First-principles data

At the DFT (r2SCAN) level, Ga₂ZnCu₃Ni₈Ge₅ (P1) shows a theoretical energy band gap of 0.00 eV.